First-principles data

At the r2SCAN level, a Zn atom (bonded to 4 O; 2.65 Å from the defect) at an O vacancy holding two H (charge +2; as one H on metal and a hydroxyl; the missing O was bonded to 1 Ga and 3 Zn; nearest metals Zn at 1.8 Å, Zn at 1.9 Å, Zn at 2.7 Å, Ga at 3.1 Å and In at 3.4 Å) in am-InGaZnO4 (remark: not checked against measurements; a learned potential made the glass; without the cell's charged background, about 0.2 eV higher per unit of positive charge; with the core hole its sign may differ) shows a Zn 1s XPS binding energy shift (initial-state approximation) referenced to the mean of all Zn sites in the defect-free film of 0.52 eV and a defect-induced initial-state shift in the Zn 1s binding energy of the same atom of 0.32 eV.